compound & space group & case & theory & computed smallest direct gap [eV] \\
\hline
monoclinic C$_8$H$_{10}$ & P2$_1$/c, No. 14 & at p = 2 GPa & DFT (LDA) & 4.085 \\
monoclinic TiSeS$_4$ & P2/m, No. 10 & - & DD-RSH-CAM & 1.039 \\
Ag2CaSiSSe3 & Cm & - & M06 & 3.146 \\
BaGeAs2O8 & C2/m & - & PBEsol+D3 & 3.130 \\